A C atom (in C2H6In; bonded to 3 H and In; one of 2 alike) of the adsorbed product of the step O-H* + InMe3 → O-InMe2* + CH4 on hydroxylated α-quartz SiO2(10-10) with 7.6 vicinal silanol groups per nm² (coverage 0.76 per nm²) was studied in r²SCAN on r²SCAN+rVV10 geometries (remark: the product may have lower forms), where its ground-state Bader charge of C equals -0.32 e, its Bader charge on C in the core-hole state, including the charge of the hole equals -1.22 e and its Bader electrons gained by the adsorbate upon core-hole creation (overestimates the charge transfer) equals 0.11.

A C atom (in C4H12NSi; bonded to 3 H and C; one of 2 alike) of the adsorbed product of the step O-H* + SiH2(NEt2)2 → O-SiH2(NEt2)* + HNEt2 on hydroxylated monoclinic HfO2(-111), with 2.3 terminal OH and 2.3 bridging OH per nm² (coverage 0.76 per nm²) was studied in r²SCAN on r²SCAN+rVV10 geometries (remark: the product may have lower forms), where its ground-state Bader charge of C equals 0.01 e, its Bader charge on C in the core-hole state, including the charge of the hole equals -1.10 e and its Bader electrons gained by the adsorbate upon core-hole creation (overestimates the charge transfer) equals 0.11.